Task: estimate the HISS result for an O vacancy with added H and OH near the interface of HfO2/SiO2 on Si0.75Ge0.25(001) strained to Si (in amorphous SiO$_{2}$ on top of Si$_{0.75}$Ge$_{0.25}$(001), 0.1 Å away from their boundary, interface 1) (remark: one site in one model; a lower structure may be missing; not checked against measurements).
Answer: passivation reaction energy (negative if exothermic) exchanging atoms with H2 molecules and O2 molecules (Fermi level at mid-gap of Si0.75Ge0.25) -3.66 eV and passivation reaction energy (negative if exothermic) from H2O (Fermi level at mid-gap of Si0.75Ge0.25) -0.9 eV